Simulation summary

the loss of Cl⁻ from AsHCl₂ on gas-phase electron attachment to leave neutral AsHCl was studied in B2GP-PLYP-D3(BJ)//ωB97X-D3(BJ) (remark: not checked against measurements), where its thermochemical threshold energy at 0 K equals -0.41 eV.
Within r²SCAN+rVV10, the reaction Hf-O + HF → Hf-F + H-O of one molecule with one Hf-O bond in Hf₂Si₂O₅N₂ glass (minimum over the sampled bonds of this type) (remark: this method missed its lab check on reaction energies; a learned potential made the glass; the search is unsure in glasses with a metal; the attacked bond doesn't fully break) is found to have a reaction energy (from the free gas and the empty glass, negative if favourable) of -2.71 eV.
Within r²SCAN on r²SCAN+rVV10 geometries, a surface N atom (bonded to 5 Ti, and to Zr of the adsorbate; 0.1 Å above the adsorbate-free surface's top heavy atom) beside intact adsorbed Zr(NMe2)4 on bare TiN(100) (coverage 0.86 per nm²) is found to have a Bader charge of N (ground state) of -1.86 e and a Bader charge of N (with the core hole, counting its charge) of -1.54 e.
An O atom (neighbours Zn at 1.90 Å (which has 3 O), In at 2.08 Å (5 O), In at 2.12 Å (6 O); 2.55 Å from the defect) at interstitial H (charge 0; as H on metal; nearest metals Zn at 1.7 Å, Zn at 2.0 Å, Ga at 2.7 Å, Zn at 2.9 Å and In at 3.2 Å) in amorphous InGaZnO4 was studied in LAK on r²SCAN geometries (remark: a learned potential made the glass; this form is never the stable one in HSE06), where its isotropic ¹⁷O hyperfine coupling equals -27.5 MHz, its principal ¹⁷O hyperfine value (smallest in size) equals -9.2 MHz, its principal ¹⁷O hyperfine value (middle in size) equals -9.3 MHz and its principal ¹⁷O hyperfine value (largest in size) equals -64.0 MHz.
Within harmonic transition-state theory on optB88-vdW//rev-vdW-DF2, SiH₃SiH₂SiH₂* → SiH₃SiH₂* + SiH₂* on Ru/Si-terminated RuSi(110) with the CsCl structure (remark: the same calculation in rev-vdW-DF2 missed its lab check on barriers; an adsorbate has partly split; the barrier may be too low, as DFT didn't follow the whole path) is found to have a log10 of the forward rate constant in s⁻¹ (200 °C) of 5.1, a log10 of the forward rate constant in s⁻¹ (300 °C) of 6.5 and a log10 of the forward rate constant in s⁻¹ (400 °C) of 7.5.
a free-standing (01-12) film of 7 cation layers cut from α (corundum, R-3c) Ga2O3 (indexed on a 5.0 × 5.0 × 13.4 Å cell, bare) was studied in r²SCAN+rVV10 (remark: not checked against measurements), where its surface energy (mean of both faces) equals 1.98 J/m², its energy relative to the bulk β (C2/m) phase equals 468.8 meV per cation, its energy of the crystal that it was cut from relative to the bulk β (C2/m) phase equals -1.3 meV per cation and its magnitude of the difference between its faces' vacuum levels equals 1.32 eV.
An In atom (with a share of the trapped electrons; neighbours O at 2.14, 2.19, 2.41 and 2.44 Å; nearest metal Ga at 2.98 Å; 1.62 Å from the defect) at an O vacancy (charge 0; the missing O was bonded to 1 In and 2 Ga; nearest metals In at 1.6 Å, Ga at 1.7 Å, Ga at 2.9 Å, In at 3.1 Å and Zn at 3.4 Å) in a-InGaZnO (In:Ga:Zn = 1:2:1) was studied in DFT (r2SCAN) (remark: a learned potential made the glass; includes a lasting rearrangement of the glass), where its gain of s electrons in the atom's sphere (relative to the same atom without the defect) equals 0.16.
[Ca(C₂H₆O₇P₂)(H₂O)₅](aq) (capped trigonal prismatic, singlet, ligand bound by 2 phosphoryl O, protonated at alcohol O and phosphoryl O ×2; ligand, in any protonation state: 1-hydroxyethane-1,1-diphosphonate) was studied in B3LYP-D4/C-PCM with 12 explicit outer waters, where its mean bond length from Ca to the ligand's phosphoryl O equals 2.315 Å, its mean bond length from Ca to water equals 2.478 Å, its number of hydrogen bonds donated to the outer waters equals 8 and its number of hydrogen bonds accepted from the outer waters equals 9.
an isolated pair of neutral Te and Xe atoms (lowest electronic state found, relative to the separate atoms) was studied in scalar-relativistic MP2 (remark: not checked against measurements), where its interaction energy (1.4 Å apart) equals 74.77 eV, its interaction energy (1.5 Å apart) equals 52.59 eV, its interaction energy (1.6 Å apart) equals 36.83 eV, its interaction energy (1.8 Å apart) equals 17.68 eV, its interaction energy (2 Å apart) equals 8.236 eV and its interaction energy (2.2 Å apart) equals 3.777 eV.
An O atom (bonded to 2 Si at 1.61 Å with an angle of 157°; 3.5 Å from the defect's centre; 2.2 Å into the amorphous SiO2 from the interface) at a Si dangling bond (backed by three Si) with As in place of the Si (charge 0; 0.6 Å into the Si0.75Ge0.25 from the interface) in a stack of SiO2 on Si0.75Ge0.25(001) strained to Si was studied in HSE06 ΔSCF (remark: atoms' shifts narrowly missed their lab check; one small model of the interface; the alloy is an ordered stand-in), where its core-level O 1s binding-energy shift (relative to the mean line inside the amorphous SiO2 without the defect) equals -0.14 eV.
Within r²SCAN+rVV10, a tetragonal P4mm PbZr₀.₅Ti₀.₅O₃(001) ferroelectric capacitor with Al(001) electrodes under short-circuit boundary conditions (17 cation planes thick, ending in PbO, ordered alloy, fcc Al strained to fit the film, abrupt single-domain model, planes counted from the interface that the polarization points away from) (remark: not checked against measurements; an electrode reconstructed) is found to have a mean cation Bader charge in cation plane 13 of 1.40 e, a mean cation Bader charge in cation plane 14 of 2.46 e, a mean cation Bader charge in cation plane 15 of 1.40 e, a mean cation Bader charge in cation plane 16 of 2.46 e and a mean cation Bader charge in cation plane 17 of 0.59 e.
t-phase HfO₂ (space group P42/nmc) with 3.12 cation% C (cell and ions relaxed to zero stress, single Hf₃₁CO₆₄ SQS cell) was studied in r²SCAN+rVV10 (remark: not checked against measurements; the tetragonal cell is distorted, and is tetragonal only on average), where its Hill bulk modulus equals 196 GPa and its Hill shear modulus equals 67 GPa.
Mg_4/ML-WSe₂ (ML = monolayer) (without surface reaction) was studied in r²SCAN+rVV10 (remark: this method missed its lab check), where its energy of the heaped or upright form less the flat-lying form equals -0.02 eV.
Within DFT (r2SCAN), an O atom (bonded to 3 In and 1 Zn; 3.36 Å from the defect) at an O vacancy (charge +2; the missing O was bonded to 1 In, 1 Ga and 1 Zn; nearest metals In at 2.4 Å, Zn at 2.4 Å, Ga at 3.2 Å, Ga at 3.3 Å and In at 3.4 Å) in a-InGaZnO (In:Ga:Zn = 1:3:2) (remark: such values missed their lab check; a learned potential made the glass; includes a lasting rearrangement of the glass) is found to have a quadrupole coupling C_Q of ¹⁷O of -3.38 MHz and a field-gradient asymmetry η of 0.58.
Within DFT (r2SCAN), an O atom (bonded to 4 Zn; 3.32 Å from the defect) at interstitial H (charge -1; as H on metal; nearest metals Zn at 1.7 Å, Zn at 1.7 Å, Zn at 2.5 Å, Zn at 2.7 Å and Zn at 2.8 Å) in In-Zn-O in the amorphous phase (In:Zn at. ratio 1:3) (remark: not checked against measurements; a learned potential made the glass; usually not the lowest form at this charge; without the cell's charged background, about 0.2 eV higher per unit of positive charge; with the core hole its sign may differ) is found to have an initial-state O 1s binding-energy shift (relative to its element's mean in the defect-free film) of -0.18 eV and an initial-state O 1s binding-energy shift (relative to the same atom without the defect) of -0.10 eV.
Zr on Si's site in beta-Si3N4 [P63/m] (charge -1, spin 1/2, about Cs symmetry, nucleus: Si with 4 N at 1.72 to 1.76 Å, 3.58 Å from the atom with the most spin, mean of 2 alike) was studied in hybrid DFT (HSE06) (remark: the isotropic part lacks core polarization), where its principal ²⁹Si hyperfine value (smallest in size) equals -4.15 MHz, its principal ²⁹Si hyperfine value (middle in size) equals -4.64 MHz and its principal ²⁹Si hyperfine value (largest in size) equals -5.80 MHz.